First-principles data

PBEsol on r2SCAN geometries run on amorphous Ni₅₅W₄₅ with one W atom replaced by Ru, averaged over sites (remark: the same calculation in r2SCAN missed its lab check; a learned potential made the glass; only 1 site gave a value; sites were chosen for an easy hop of the host's atom) finished: vacancy-mechanism activation energy referenced to W self-diffusion, ΔEm − Eb with Eb positive for attraction = -0.14 eV
r²SCAN run on amorphous WN with one W atom replaced by Ag, averaged over sites (remark: not checked against measurements; a learned potential made the glass; some hops differ from the host atom's; only 2 sites gave a value; sites were chosen for an easy hop of the host's atom) finished: vacancy-mechanism activation energy referenced to W self-diffusion, ΔEm − Eb with Eb positive for attraction = -1.08 eV